Simulation summary

Q: What does PBEsol give for TaRhNiCu (space group I-4m2)?
A: The C13 is 206.9 GPa, the C33 is 346.9 GPa, the C44 is 119.6 GPa, the direction-averaged ωp is 4.734 eV, the ħω_p,ab is 4.149 eV and the intraband plasma frequency ωp (E ∥ c) is 5.728 eV.